Na4TeSeO6 in #143 was studied in DFT (PBE) (remark: doubtful: it includes the strain energy of another functional's geometry), where its E_form equals -1.42 eV per atom. Bi3SbSe2Te4 in Pm was studied in PBE+D3(BJ), where its E_form equals -0.25 eV per atom. Within DFT (PBE), CaPbB4C4 in #97 is found to have an E_form of 0.00 eV per atom. A sheet of SnGe5S3Se3 was studied in DFT (PBEsol), where its E_form equals -0.23 eV per atom.